Simulation summary

| compound | space group | system | functional | remark | result |
|---|---|---|---|---|---|
| quartz (SiO2) | P3221 | carbon-hydrogen pair (C_Si–H_i), charge 0, spin 1/2, about C1 symmetry, nucleus: O with 1 C at 1.33 Å and 1 Si at 1.60 Å, 1.33 Å from the atom with the most spin | HSE06 | this charge is never the stable one | isotropic ¹⁷O hyperfine coupling a -58.2 MHz; axial ¹⁷O hyperfine coupling b (A∥ = a + 2b) -15.4 MHz; quadrupole coupling eQVzz/h of ¹⁷O -10.3 MHz; field-gradient asymmetry η 0.16; net spin on the atom (in its Voronoi cell) 0.091 electrons; net s spin on the atom (in its PAW sphere) 0.006 electrons |
| Ga1 In1 O4 Zn1 | P2/m | vacancy-vacancy pair (Vac_O–Vac_Zn), Ga and Zn ordered in rows, charge +1, spin 1/2, on the O site with 2 Ga and 2 Zn at a mean 1.99 Å, about C1 symmetry, nucleus: O with 2 Ga at 1.84 Å and 1 Zn at 2.20 Å, 3.01 Å from the atom with the most spin | HSE06 | - | isotropic ¹⁷O hyperfine coupling a -8.33 MHz; axial ¹⁷O hyperfine coupling b (A∥ = a + 2b) -7.82 MHz; quadrupole coupling eQVzz/h of ¹⁷O -4.68 MHz; field-gradient asymmetry η 0.51; net spin on the atom (in its Voronoi cell) 0.043 electrons; net s spin on the atom (in its PAW sphere) 0.001 electrons |
| Hf1 O2 | Pca21 | hydrogen interstitial (H_i), charge 0, spin 1/2, about C1 symmetry, nucleus: O with 4 Hf at 2.11 to 2.25 Å, 2.58 Å from the atom with the most spin | HSE06 | this charge is never the stable one; the electron may be partly the host's own | isotropic ¹⁷O hyperfine coupling a -11.1 MHz; axial ¹⁷O hyperfine coupling b (A∥ = a + 2b) -3.56 MHz; quadrupole coupling eQVzz/h of ¹⁷O -1.33 MHz; field-gradient asymmetry η 0.53; net spin on the atom (in its Voronoi cell) 0.034 electrons; net s spin on the atom (in its PAW sphere) 0.001 electrons |
| rutile TiO2 | P42/mnm | Cu on Ti's site, charge 0, spin 3/2, about C1 symmetry, nucleus: O with 2 Ti at 1.88 to 1.93 Å and 1 Cu at 1.99 Å, 1.99 Å from the atom with the most spin, mean of 3 alike | DD-PBE0 on HSE06 geometries | a lower, rearranged state exists | isotropic ¹⁷O hyperfine coupling a -16.0 MHz; axial ¹⁷O hyperfine coupling b (A∥ = a + 2b) -8.11 MHz; quadrupole coupling eQVzz/h of ¹⁷O -3.79 MHz; net spin on the atom (in its Voronoi cell) 0.150 electrons |
| alpha-Al2O3 | R-3c | F on O's site next to a vacancy of O, charge 0, spin 1/2, about C1 symmetry, nucleus: O with 4 Al at 1.85 to 2.01 Å, 3.06 Å from the atom with the most spin | r2SCAN on HSE06 geometries | in a test radical the isotropic part was over 25% off the all-electron value | isotropic ¹⁷O hyperfine coupling a -41.2 MHz; axial ¹⁷O hyperfine coupling b (A∥ = a + 2b) -5.44 MHz |
| periclase (MgO) | - | oxygen interstitial (O_i), charge -1, spin 1/2, about D3d symmetry, nucleus: O with 3 Mg at 1.85 Å and 1 O at 1.88 Å, part of the defect and with the most spin, mean of 2 alike | PBEsol on HSE06 geometries | this charge is never the stable one | isotropic ¹⁷O hyperfine coupling a -111 MHz; axial ¹⁷O hyperfine coupling b (A∥ = a + 2b) -73.1 MHz; quadrupole coupling eQVzz/h of ¹⁷O -6.60 MHz; net spin on the atom (in its Voronoi cell) 0.446 electrons |